DFT results

We ran HSE06 on sodium antimonate [R-3c] and found that its calculated band gap is 2.82 eV. Experimentally, NaSbO3 (ilmenite, R-3) has a band gap of 3.6 eV.

When Si2O(BO3)2 [R-3] is calculated with r²SCAN, the volume is 13.2 Å³ per atom.

When dinickel nitride [P4/mmm] is calculated with r²SCAN, the energy of formation is 0.09 eV per atom.

When CsZnScSe2S [Cmcm] is calculated with r²SCAN, the calculated band gap is 2.13 eV.

When the (30-1) surface of Gd4VO4Se3 [P2/m] is calculated with r²SCAN, the surface energy is 0.71 J/m².

We ran r2SCAN+U on YMoO3 [Pnma] and found that its energy of formation is -2.96 eV per atom.

When Ti2V4C5 [P2/m] is calculated with r²SCAN, the volume is 10.0 Å³ per atom.

When Au2Ti5Sn17O48 [C2] is calculated with r2SCANh, the volume is 11.7 Å³ per atom.

When SrLaInS4 [Pnma] is calculated with r2SCAN+rVV10, the density is 4.62 g/cm³, the energy above competing phases is 27 meV/atom and the cohesive energy is 4.91 eV/atom.

We ran r2SCAN+rVV10 on AgCuSiSe3 [Cc] and found that its shear modulus is 21 GPa and its Young's modulus is 57 GPa.

When Hf3ZrAsN4Te [P3m1] is calculated with r²SCAN, the energy of formation is -1.60 eV per atom.

When KCoB3O6 [C2221] is calculated with HSE06, the calculated band gap is 4.73 eV.

We ran r²SCAN on the (1 2 1) surface of Sc5In7Sn8 [P4/m] and found that its surface energy is 0.48 J/m².

When Pd5GaAs [P4/mmm] is calculated with r²SCAN, the volume is 15.4 Å³ per atom.

We ran r2SCAN+rVV10 on Os2GaAl3 [C2] and found that its density is 10.66 g/cm³, its energy above competing phases is 15 meV/atom and its cohesive energy is 5.75 eV/atom.

We ran r²SCAN on FeSn22SbO48 [Cmm2] and found that its volume is 12.0 Å³ per atom.

We ran r2SCAN+rVV10 on CsLiGa2Te2S2 [P-1] and found that its energy of formation is -0.95 eV per atom.

When N-YAM (Y4Si2O7N2) is calculated with HSE06, the calculated least direct gap is 5.24 eV.

We ran r2SCAN+U on Mn11Sb2O14 [R-3m] and found that its energy of formation is -1.79 eV per atom.

When the (0001) surface of HgScIO6 [P-31c] is calculated with HSE06, with the vacuum from r2SCAN+rVV10, the ionisation energy by HSE06 is 8.34 eV and the electron affinity by HSE06 at the most stable face is 5.73 eV.

We ran r²SCAN on the (10-10) surface of Be2SeS [P3m1] and found that its surface energy is 0.53 J/m².

When the (1 1 1) surface of TiTaFeCoAs2 [Pmm2] (nonmagnetic calculation) is calculated with r²SCAN (remark: may be polar), the surface energy is 2.42 J/m².

When the (0 0 1) surface of copper vanadium telluride [P-42m] is calculated with r2SCAN+rVV10, the surface energy is 0.19 J/m².

We ran r²SCAN on SrBe4O5 [Cmm2] and found that its volume is 10.6 Å³ per atom.